First-principles data

Task: estimate the DFT (r2SCAN) result for WSi$_2$(110)/Si(111) contact with B dopant atoms on interfacial Si sites (1.95×10¹⁴ atoms/cm²) (remark: a lone dopant may differ; an idealized interface; this method failed its lab check).
Answer: dopant-induced shift of the electron Schottky barrier 0.34 eV

Task: estimate the DFT (r2SCAN) result for P_Si at the A-type NiSi$_2$/Si(111) interface (1.95×10¹⁴ atoms/cm²) (remark: the Fermi level reaches a band edge; a lone dopant may differ; an idealized interface; this method failed its lab check).
Answer: dopant-induced shift of the electron Schottky barrier -0.50 eV

Task: estimate the hybrid DFT (HSE06) result for Pt_Co at the A-type CoSi$_2$(111)/Si(111) interface (1.95×10¹⁴ atoms/cm²) (remark: another sort of site lies lower; an idealized interface; the same calculation in r2SCAN failed its lab check).
Answer: dopant-induced shift of the electron Schottky barrier 0.03 eV

Q: What does hybrid DFT (HSE06) give for B substituting for Si at the NiSi$_2$(001)/Si(001) interface (1.69×10¹⁴ atoms/cm²) (remark: a nearly equal site gives another shift; an idealized interface; the same calculation in r2SCAN failed its lab check)?
A: The dopant-induced shift of the electron Schottky barrier is 0.39 eV.

Q: What does DFT (r2SCAN) give for Ni in place of Co at the interface of CoSi2(111) on Si(111), type B (1.95×10¹⁴ per cm²) (remark: an idealized interface; this method failed its lab check)?
A: The dopant-induced shift of the electron Schottky barrier is -0.10 eV.

Task: estimate the DFT (r2SCAN) result for As in place of Si at the interface of C49-TiSi2(131) on Si(111) (0.65×10¹⁴ per cm²) (remark: an idealized interface; this method failed its lab check).
Answer: dopant-induced shift of the electron Schottky barrier -0.08 eV

Q: What does DFT (r2SCAN) give for substitutional Si on the In site at the TiN(001)/InP(001) interface (1.43×10¹⁴ atoms/cm²) (remark: the Fermi level reaches a band edge; an idealized interface; this method failed its lab check on Si and Ge)?
A: The dopant-induced shift of the electron Schottky barrier is -0.46 eV.

Task: estimate the hybrid DFT (HSE06) result for Er$_3$Si$_5$(11$\bar{2}$1)/Si(001) contact with B dopant atoms on interfacial Si sites (1.69×10¹⁴ atoms/cm²) (remark: another sort of site lies lower; a coarse k-mesh; a lone dopant may differ; an idealized interface; the same calculation in r2SCAN failed its lab check).
Answer: dopant-induced shift of the electron Schottky barrier -0.02 eV